Calculated properties

At the HSE06 hybrid DFT level, Au at the Cu position (Au_{Cu}) in infinite-layer SrCuO₂ (1 in 8) (remark: doubtful: it includes the strain energy of another functional's geometry) shows a ΔE_sub of 1.1 eV.
According to DFT-LDA, Ta at the Hf position (Ta_{Hf}) (next to 5 Hf, 4 Rh and 4 Zr) in tetragonal ordered Hf₁.₅Zr₀.₅Rh (P4mm, no. 99) (1 in 12) (remark: doubtful: it includes the strain energy of another functional's geometry) has a ΔE_sub of 0.5 eV.
At the HSE06 hybrid DFT level, P at the N position (P_{N}) (site 4 of 4) in trigonal TaNb₂N₃ (P3̄m1, no. 164) (1 in 24) shows a ΔE_sub of 3.9 eV.
At the vdW-DF2 level, In at the Zn position (In_{Zn}) in orthorhombic AuCu₂Zn (Pmm2, no. 25) (1 in 8) (remark: doubtful: it includes the strain energy of another functional's geometry) shows a ΔE_sub of 0.6 eV.
At the PET-OMat-S (machine-learned potential) level, Cd at the Mg position (Cd_{Mg}) in trigonal MgYIn (P31m, no. 157) (1 in 9) shows a ΔE_sub of -0.1 eV.
According to optB88-vdW, Nb at the Ta position (Nb_{Ta}) in TaV₂ Laves phase (Fd3̄m, no. 227) (1 in 8) (remark: doubtful: it includes the strain energy of another functional's geometry) has a ΔE_sub of 0.2 eV.
According to HSE06 hybrid DFT, N at the Se position (N_{Se}) in rocksalt PbSe (1 in 16) (remark: doubtful: it includes the strain energy of another functional's geometry) has a ΔE_sub of 4.4 eV.
According to SevenNet-l3i5 (machine-learned potential), Au substituting for Ni in CoNi2Al4 (R-3m) (1 in 8) has a ΔE_sub of 0.9 eV.
According to DFT (PBEsol), Au substituting for Ti in Ti6Ir7Al16 (Fm-3m) (1 in 6) has a ΔE_sub of -0.4 eV.
According to HSE06 hybrid DFT, vanadium at the Cu position in cubic Cu₃AsS₄ (P4̄3m, no. 215) (1 in 12) (remark: doubtful: it includes the strain energy of another functional's geometry) has a ΔE_sub of -1.1 eV.
At the DFT (PBEsol) level, Lu at the La position (Lu_{La}) in orthorhombic La₂Au₃GaAl₄ (C222, no. 21) (1 in 6) shows a ΔE_sub of 0.8 eV.
According to HSE06 hybrid DFT, La at the Sr position (La_{Sr}) in tetragonal SrCa₂Cu₂ (P4/mbm, no. 127) (1 in 6) (remark: doubtful: it includes the strain energy of another functional's geometry) has a ΔE_sub of -0.2 eV.
According to SCAN+rVV10, Se at the P position (Se_{P}) (next to 6 Hf and 3 Os) in trigonal HfOsP (P31m, no. 157) (1 in 9) (remark: doubtful: it includes the strain energy of another functional's geometry) has a ΔE_sub of 2.0 eV.
At the HSE06 hybrid DFT level, Na at the Li position (Na_{Li}) (site 2 of 2) in monoclinic Li₂CoSnS₄ (Pc, no. 7) (1 in 8) shows a ΔE_sub of 0.4 eV.
At the PET-MAD-S 1.6 (machine-learned potential) level, As at the Te position (As_{Te}) (site 2 of 4) in rhombohedral HgZn₅Te₆ (R3, no. 146) (1 in 12) shows a ΔE_sub of 1.2 eV.
At the r2SCAN meta-GGA level, In at the Zn position (In_{Zn}) (site 2 of 2) in orthorhombic ordered Cd₀.₂₅Zn₀.₇₅Se (Pmm2, no. 25) (1 in 12) shows a ΔE_sub of 1.5 eV.